Simulation summary

[r2SCAN+rVV10] α-cristobalite SiO2(101) at a hydroxyl coverage of 4.9 nm⁻² (one OH per silanol Si), reaction O-P(NMe2)2* + H2O → O-P(NMe2)(OH)* + HNMe2 (co-reactant's ligand exchange; following O-H* + P(NMe2)3 → O-P(NMe2)2* + HNMe2; the grafted P is bonded to one O of the surface), lateral cell size 1.63 nm²: length of the new P-O bond in the product = 1.66 Å